Computed values

According to r²SCAN, Si [Fd-3m] (sheared along [001] on (110), cell otherwise free to relax) has a shear modulus (at small strain) of 83 GPa. According to B2GP-PLYP-D3(BJ)//ωB97X-D3(BJ), the gas-phase dissociation HfBr(NMe2) → HfBr + NMe2 (remark: not checked against measurements; the spin-orbit correction may lower a closed shell slightly too much; spin-contaminated) has a bond dissociation energy at 0 K of 4.27 eV. At the harmonic transition-state theory on optB88-vdW//rev-vdW-DF2 level, the reaction TiBr<sub>4</sub>* + SiI<sub>3</sub>* → TiBr<sub>3</sub>* + SiBrI<sub>3</sub>* on the Si-terminated C54-TiSi<sub>2</sub>(111) surface (remark: the same calculation in rev-vdW-DF2 missed its lab check on barriers; further bonds break past the saddle) shows a log10 of the forward rate constant in s⁻¹ (200 °C, per site at unit coverages) of 3.7, a log10 of the forward rate constant in s⁻¹ (300 °C, per site at unit coverages) of 5.4, a log10 of the forward rate constant in s⁻¹ (400 °C, per site at unit coverages) of 6.7 and a log10 of the backward rate constant in s⁻¹ (300 °C, per site at unit coverages) of 13.1. At the r2SCAN + T-matrix and Boltzmann transport level, Sb on Ga's site in zinc-blende GaAs [F-43m] (charge +2, no free-carrier scattering) (remark: this method missed its lab check on dopants that give free carriers; the defect's scattering is probably a little low; the change in the bonds probably reaches beyond the atoms calculated) shows a threshold defect concentration (lowering the lattice thermal conductivity at 300 K by 10%) of 3.3e+19 cm⁻³ and a threshold defect concentration (lowering the lattice thermal conductivity at 300 K by 50%) of 4.8e+20 cm⁻³. At the r2SCAN ΔSCF on r2SCAN+rVV10 geometries level, a surface O atom (bonded to Y, and to Mo of the adsorbate; 1.0 Å above the adsorbate-free surface's top heavy atom) beside the adsorbed product of the step O-H* + MoO2Cl2 → O-MoO2Cl* + HCl on Y<sub>2</sub>O<sub>3</sub>(111) (bixbyite, hydroxylated, bridging OH: 3.1 nm⁻²) (coverage 0.52 × 10¹⁴ cm⁻²) (remark: its lab check passed, but had no case like this; the product may have lower forms; less sure, as electrons probably drifted into a level that the hole pulls down) shows a core-level O 1s binding energy (from the vacuum level of the adsorbate-free surface, calibrated to one measured line) of 535.75 eV, a core-level O 1s binding-energy shift (relative to the substrate's own line) of 2.86 eV and a final-state (screening) part of the O 1s shift (relative to the substrate's own line) of 0.00 eV. At the rev-vdW-DF2 level, Mo((CH3)3CN)(N(CH3)2) adsorbed on Mo/N-terminated β-Mo2N(001) (remark: this method missed its lab check; the program warned about an electronic state) shows a formation energy (against Mo(s), CH4(g), NH3(g) and H2(g)) of 2.72 eV. According to r2SCAN on HSE06 geometries, the F<sub>O</sub>–Ge<sub>Si</sub> complex in quartz (SiO<sub>2</sub>) [P3<sub>2</sub>21] (charge 0, spin 1/2, about C1 symmetry, nucleus: O with 1 Si at 1.60 Å and 1 Ge at 1.75 Å, 1.75 Å from the atom with the most spin) (remark: in a test radical the isotropic part was over 25% off the all-electron value) has an isotropic ¹⁷O hyperfine coupling a of -82.5 MHz and an axial ¹⁷O hyperfine coupling b (A∥ = a + 2b) of -18.2 MHz. According to RPBE//rev-vdW-DF2, Ir(CH<sub>2</sub>CHCH<sub>2</sub>)(CO)<sub>3</sub>* + H* → Ir(CO)<sub>3</sub>* + CH<sub>3</sub>CHCH<sub>2</sub>* over Ir(211) at an H precoverage of 5.5 per nm² (simulation cell of 1.82 nm² in the surface plane) (remark: only an estimate, as no saddle converged; the clean surface's value is doubtful) has an energy of the transition state less that on the clean surface, both relative to the gas of 1.30 eV. According to rev-vdW-DF2, CH<sub>3</sub>C(O)CHC(CH<sub>2</sub>)O on Rh(211) has a net Bader charge on the adsorbate of -0.70 e, a work function change on adsorption (one adsorbate per 1.07 nm²) of -0.16 eV and a highest harmonic wavenumber of the adsorbate of 3071 cm-1. According to r2SCAN+rVV10, CF<sub>3</sub> on bare TiO<sub>2</sub> anatase (101) (adsorbed without dissociation, 0.86/nm²) (remark: a self-trapped state could be lower; the gap nearly closes, so it's sensitive to the cell and method) has a net Bader charge on the adsorbate of 0.55 e, a vacuum level shift on adsorption of -0.08 eV and a magnitude of the adsorbate's Hirshfeld spin moment of 0.00 μB. At the harmonic transition-state theory on rev-vdW-DF2 level, cleavage of hydrogen from surface-bound CNH<sub>2</sub>, with CNH and H both staying adsorbed, on CoSi<sub>2</sub>(111) terminated by silicon (remark: this method missed its lab check on barriers) shows a log10 of the forward rate constant in s⁻¹ (200 °C) of 2.5, a log10 of the forward rate constant in s⁻¹ (300 °C) of 4.4, a log10 of the forward rate constant in s⁻¹ (400 °C) of 5.6 and a log10 of the backward rate constant in s⁻¹ (300 °C, per site at unit coverages) of 2.8. At the GGA-PBEsol level, the point defect Ir<sub>Ti</sub> in rock-salt TiC (remark: not checked against measurements) shows an isotropic principal value of the elastic dipole (positive if it expands the crystal) of -0.7 eV. At the binary-encounter-Bethe (BEB) theory on Hartree-Fock orbitals with an ωB97M-V threshold level, gaseous Mo(C4H6)(CO)2 (name: (butadiene)dicarbonylmolybdenum) (remark: not checked against measurements; Hartree-Fock's electronic state may differ from DFT's) shows a peak total electron-impact ionization cross section of 20.5 Å² and an electron energy at the peak of the ionization cross section of 77 eV. According to RPBE, S substituting for Si at the Σ11 (113)[1-10] symmetric tilt grain boundary in fluorite NiSi2 (one solute atom per 0.72 nm²) (remark: not checked against measurements) has a segregation energy from a substitutional site in bulk NiSi2 (negative if bound) (most stable site) of -1.37 eV. According to PBEsol + defect scattering theory, As on Nb's site in Nb [Im-3m] has a residual resistivity in the dilute limit of 5.04 μΩ cm per at.%. At the r²SCAN level, chlorine interstitial defect in amorphous In-Ga-Zn oxide of metal composition In:Ga:Zn = 1:4:1 (at a site where it rests at charge -1 as a chloride ion, with Cl bonded to In at 2.53 Å, In at 2.56 Å, Ga at 2.66 Å, Fermi level at the conduction band minimum, against ½Cl2) (remark: a learned potential made the glass; not checked against measurements; one site in one model) shows a formation energy (charge -1) of -0.87 eV. At the ωB97M-V//ωB97X-D3(BJ) level, gaseous SiMe(NH2)2 (name: diamido(methyl)silicon) shows a root-mean-square radius of the orbital emptied by vertical ionization of 1.8 Å. According to RPBE//r2SCAN+rVV10, the reaction HCl(g) → Cl(surface) + 1/2 H2(g) on AlN(10-10) + 6.5 Cl/nm² (adsorbed on the bare surface) (lateral cell area of 0.93 nm²) (remark: not checked against measurements; a rebuilt layer, which a real surface needn't reach) has a mean reaction energy (from zero up to this coverage) of -0.98 eV. According to r²SCAN, an In atom (bonded to 4 O; 3.01 Å from the defect) at interstitial H (charge +1; as a hydroxyl; nearest metals Ga at 2.4 Å, In at 2.6 Å, In at 2.6 Å, Zn at 2.7 Å and In at 2.8 Å) in amorphous In-Ga-Zn-O (In:Ga:Zn = 3:1:2) (remark: such values missed their lab check, which had only other elements; a learned potential made the glass) has a quadrupole coupling C_Q of ¹¹⁵In of 221 MHz and a field-gradient asymmetry η of 0.82. According to LAK on r2SCAN geometries, an O atom (bonded to 4 In; 2.99 Å from the defect) at an O vacancy (charge +2; the missing O was bonded to 3 In; nearest metals In at 2.3 Å, In at 2.5 Å, In at 3.0 Å, In at 3.2 Å and In at 3.3 Å) in amorphous In-Ga-Zn-O (In:Ga:Zn = 5:1:6) (remark: such values missed their lab check; a learned potential made the glass; includes a lasting rearrangement of the glass) has a quadrupole coupling C_Q of ¹⁷O of 1.94 MHz. At the HISS level, F_O in low-density a-InGaZnO<sub>4</sub> (5.24 g/cm³) (at the oxygen site bound to gallium at 1.86 and 1.88 Å and to zinc at 2.04 Å before defect formation) (remark: a learned potential made the glass; not checked against measurements; one site in one model) shows a transition level below conduction band (+1/-1) of -0.37 eV. According to r2SCAN+rVV10, Sn(NMe2)4 adsorbed on bare β-Ga2O3(010) (coverage 0.73 per nm², intact) (remark: partly dissociated, with a bond stretched by over 18%; the surface is metastable, as it has a lower form) has a shortest bond from adsorbate Sn to surface O of 2.06 Å, a shortest bond from adsorbate N to surface Ga of 1.96 Å, a largest change in Sn-N bond length on adsorption of 0.382 Å, a largest change in C-N bond length on adsorption of 0.054 Å and a largest change in C-H bond length on adsorption of -0.018 Å. At the r²SCAN level, arsenic-doped Si<sub>3</sub>Ge (P-4m2) containing 7.5×10²⁰ cm⁻³ of substitutional As_Si (2.08% of that sublattice) (ordered alloy, periodic array of neutral dopants, site beside 2 Si and 2 Ge, at the undoped r2SCAN lattice, site symmetry mm2, no spin-orbit coupling) (remark: the same calculation in HSE06 missed its lab check; another form is close in energy, and other methods may prefer it) shows a theoretical change in the band gap on doping (between the host-like band edges) of 0.015 eV. According to RPBE, H2Se adsorbed on Ru(0001), with a quarter layer of O in hcp hollows (2×2) (coverage 0.99 per nm², intact) (remark: not checked against measurements; at best metastable, as a reacted form is lower in r2SCAN+rVV10) has an adsorption energy (negative if bound) of -0.65 eV.